Computed values

Task: estimate the PET-MAD-S 1.6 (machine-learned potential) result for HfRh3B (space group Pm-3m, no. 221).
Answer: formation energy from the elements -0.81 eV atom⁻¹

Q: What does r2SCAN give for TaCoNiGa (space group P-42m, no. 111)?
A: The DOS near EF (about ±0.4 eV) is 0.476 states/eV per atom, the spin polarisation of the electronic states near the Fermi level is -31.58 % and the max. atomic spin moment ms is 1.250 μ_B.

Q: What does PBEsol give for HfZr3Sb2As2 (space group P3m1)?
A: The volume is 21.5 A^3/atom.

Q: What does PBEsol give for Hf3Zr2CrN6 (space group P2/m) (remark: doubtful)?
A: The DOS near EF (about ±0.4 eV) is 0.477 states/eV per atom and the spin polarisation of the electronic states near the Fermi level is -6.07 %.

Task: estimate the PBEsol result for CaPdS2O (space group Cmcm).
Answer: DOS near EF (about ±0.2 eV) 0.487 states/eV per atom

Q: What does MVS give for pyrite-type platinum dioxide?
A: The hole effective mass (harmonic mean over directions) is 2.532 mₑ and the 50th-percentile optical transition energy is 4.762 eV.

Task: estimate the PBEsol result for BaSBr (space group C2/m, no. 12).
Answer: volume 32.1 A^3/atom

Q: What does HSE06 give for YNi3B2 (space group P6/mmm, no. 191)?
A: The volume is 11.0 A^3/atom.

Task: estimate the PET-OMAD-S (machine-learned potential) result for Nb4ZnC2As (space group P-6m2, no. 187).
Answer: formation energy from the elements -0.56 eV atom⁻¹

Task: estimate the r2SCAN result for In2Al4As3Sb3 (space group P3m1, no. 156).
Answer: formation energy from the elements -0.34 eV atom⁻¹

Task: estimate the PBEsol result for Mn3Pt5 (space group P2/m, no. 10) (+1% biaxial strain in the (001) plane).
Answer: computed electronic band gap 0.00 eV

Task: estimate the LDA result for Cd3SbBr3 (space group Pm, no. 6) (remark: doubtful: it includes the strain energy of another functional's geometry).
Answer: formation energy from the elements -0.62 eV atom⁻¹

Task: estimate the MS-B86bl result for PtPd2Tl (space group P4/mmm).
Answer: DOS near EF (about ±0.2 eV) 0.884 states/eV per atom and average band velocity magnitude at EF 3.274 10⁵ m/s

Task: estimate the r2SCAN result for V2WSi6 (space group C222, no. 21) (-2% uniaxial strain along [001]).
Answer: unit-cell parameter a 4.600 angstrom, b lattice parameter 7.939 angstrom, unit-cell parameter c 6.240 angstrom, volumetric mass density 6.620 g/cm³, average nearest-neighbor distance ⟨dNN⟩ 2.442 angstrom and shortest W nearest-neighbour distance 2.519 angstrom

Q: What does LDA give for V2WN3 (space group P3, no. 143) (+1% biaxial strain in the (0001) plane)?
A: The computed electronic band gap is 0.00 eV.

Task: estimate the HSE12s result for CrSbS2 (space group C2/m, no. 12).
Answer: volume 20.9 A^3/atom

Task: estimate the r2SCAN result for Sn3Zn2CdSe3Te3 (space group P31m, no. 157).
Answer: volume 29.9 A^3/atom

Q: What does HSE06 give for RbMoBr6 (space group R-3m, no. 166)?
A: The max. atomic spin moment ms is 0.911 μ_B.

Q: What does rev-vdW-DF2 give for CaIrGaSn (space group Cmc21)?
A: The computed electronic band gap is 0.00 eV.

Task: estimate the r2SCAN+rVV10 result for GaAl5P4As2 (space group Cm, no. 8) (+2% biaxial strain in the (001) plane).
Answer: computed electronic band gap 1.71 eV

Task: estimate the PBEsol result for MnP-type zirconium monotelluride (space group Pnma, no. 62) (at 3 GPa).
Answer: DOS near EF (about ±0.2 eV) 0.398 states/eV per atom

Q: What does LDA give for HfZr5GaSb2 (space group Amm2) (-3% biaxial strain in the (001) plane)?
A: The DOS near EF (about ±0.2 eV) is 0.347 states/eV per atom.

Q: What does MACE-MPA-0 (machine-learned potential) give for Mo3Co4Ni5 (space group P4/mmm, no. 123)?
A: The second-order elastic constant C44 is 110.5 GPa, the ν_VRH is 0.307, the polycrystalline P-wave velocity is 5.800 km/s, the transverse acoustic velocity vT in polycrystalline form is 3.061 km/s and the Debye temperature derived from elastic moduli is 447.9 K.

Q: What does MGGAC give for RbKHgTe (space group F-43m, no. 216)?
A: The hole effective mass (harmonic mean over directions) is 0.555 mₑ.

Q: What does HSE06 give for Rb2HgSe2 (space group C2/m, no. 12) (on the lattice of Cs2HgSe2)?
A: The computed electronic band gap is 2.33 eV.

Task: estimate the BEEF-vdW result for AgLiZnGeTe4 (space group I-4).
Answer: computed smallest valence-to-conduction band gap at the same k-point 0.206 eV

Task: estimate the r2SCAN+D3(BJ) result for C12F8N4S2 (space group C2/m, no. 12).
Answer: mean radius of the first coordination shell around the fluorine site 1.314 angstrom

Task: estimate the rev-vdW-DF2 result for Ca2MnBr6 (space group R-3, no. 148).
Answer: magnetic moment 0.56 Bohr magnetons per atom

Task: estimate the PBEsol result for MgCu8 (space group I4/mmm, no. 139).
Answer: volume 12.0 A^3/atom

Q: What does PBEsol give for MoMnFeGa (space group F-43m, no. 216) (remark: without LO-TO splitting)?
A: The highest-frequency Γ mode without LO–TO splitting is 294 cm^-1.

Task: estimate the PET-OMat-S (machine-learned potential) result for Ti2FeIr2PdZn2 (space group P-4m2, no. 115).
Answer: G_Hill 75.20 GPa, modulus of elasticity (Hill average) 199.5 GPa, second-order elastic constant C11 306.1 GPa, second-order elastic constant C12 105.9 GPa, second-order elastic constant C13 166.1 GPa and second-order elastic constant C33 234.5 GPa

Q: What does r2SCAN give for ZnGaAlS4 (space group I-4, no. 82) (+1.2% biaxial strain in the (001) plane)?
A: The hole effective mass (harmonic mean over directions) is 0.649 mₑ, the strain energy Es is 1.142 meV atom⁻¹ and the direction-averaged in-plane stress σip (positive for tension) is 0.792 GPa.